hexagonal Ni3N, cobalt atom occupying a nickel lattice site, 1 in 18; hybrid DFT (HSE06); substitution energy E_sub: 0.86 eV
MoRh2Cu [I4/mmm], neutral Cu-on-Rh antisite, 32-atom cell, from the pure elements; DFT (r2SCAN); energy of formation: 0.78 eV
Y3AlO6 [R-3], neutral Y interstitial, 40-atom cell; HSE12; calculated maximum bandgap in the neighbourhood of the Fermi energy: 4.395 eV; calculated ε(lowest unoccupied) − ε(highest occupied): 1.272 eV; net spin magnetic moment per cell: 1 μ_B; maximum spin magnetic moment on a single atom: 0.076 μ_B
hexagonal Ca1 Ge2 La1 Ni4 [P-6m2]; HISS; density of states N(E) averaged over approximately E_F ± 0.4 eV: 0.448 states/eV per atom
hexagonal B2 In3 Rh6 Sn2 [P-62m], neutral indium antisite on the rhodium site, 26-atom cell, from the pure elements; PET-OMat-S (machine-learned potential); energy of formation: 1.67 eV
tetragonal Al2 Mg1 Se4 [P-42m], neutral aluminum antisite on the magnesium site, 28-atom cell; TASK (remark: doubtful: the moment doesn't fit the electron count, so bands are partly filled on this k-mesh); net spin magnetic moment per cell: 0.704 μ_B; maximum spin magnetic moment on a single atom: 0.029 μ_B
(010) monoclinic Cs2 K2 O4 Os1 surface [C2/m], 12.8 Å film; DFT-PBEsol; surface energy per unit area: 0.45 J m-2
La2RuSi [R3m], neutral B interstitial, 28-atom cell; SG4 (remark: doubtful: the average over energy may be far from the value at the Fermi level itself, and can even change the other way); density of states N(E) averaged over approximately E_F ± 0.4 eV: 0.992 states/eV per atom
rocksaline MgMoN2, platinum atom occupying a magnesium lattice site, 1 in 8; DFT (r2SCAN); substitution energy E_sub: 6.67 eV
tetragonal Mg1 O3 Zn2 [I-4m2], neutral oxygen vacancy defect (next to 2 Mg and 2 Zn), 30-atom cell; DFT (r2SCAN); mean outward relaxation of the nearest neighbours around the defect: -0.108 Å; maximum host-atom displacement Δr_max: 0.274 Å
tetragonal As2 Mg1 Ni4 [P4_2/mnm]; DFT-PBEsol; enthalpy of formation: -0.36 eV/atom
CaPt2AlSi [P4/nmm], (100) surface, 16.5 Å film; PET-OMat-S (machine-learned potential); surface energy per unit area: 0.98 J m-2